DFT results

PET-MAD-S 1.6 (machine-learned potential) run on cubic Li2CdPb (Fm-3m, #225) (remark: without LO-TO splitting) finished: highest-frequency Γ mode without LO–TO splitting = 288 1/cm
PBE run on orthorhombic CoIrGeSi (Pmm2, #25) finished: ΔH_f = -0.2 eV per atom
PBE run on rhombohedral ScGaZnO4 (R3m, #160), uniaxial ε_[11-20] = -4.5%, ε_⊥ = 0 finished: CBM effective mass = 0.34 mₑ
PBE run on tetragonal NiCoIrAl3 (P4mm, #99) finished: ΔH_f = -0.7 eV per atom